Simulation summary

Task: estimate the DFT-PBEsol result for the band of the Ga-H stretch of GaH bonded to three N (one mode per cell) at the reacting site before the step H* + H* → H2(g) (at two bonded surface atoms (Ga-H and N-H)) on otherwise clean GaN(10-10) (1.3 nm² cell).
Answer: average interatomic distance in the bonds that stretch 1.552 Å

Q: What does RPBE on rescaled rev-vdW-DF2 geometries give for a single Sb-for-Ta substitution 1.2 Å under the terminating Si plane of TaSi2(10-12) (off-site relaxation of Sb) (remark: the same calculation in rev-vdW-DF2 missed its lab check on pure metals; reference state: metastable, as a structure with a displaced host atom lies lower)?
A: The energy of the impurity at this site relative to the same kind of site 4.2 Å deep (negative means more stable here) is -3.34 eV.